CuLa2Zn in P4/mmm, No. 123 | DFT (r2SCAN) | perceptual lightness L*: 81 | CIE 1976 a* coordinate: -2 | CIELAB b* (+ yellow, − blue): 3 | CIELAB chroma: 3
Ag6Mg2Zn in P42/mnm, No. 136 | DFT (r2SCAN) | interband contribution to ε2 at 3 eV: 7.1 | interband contribution to ε2 at 5 eV: 3.2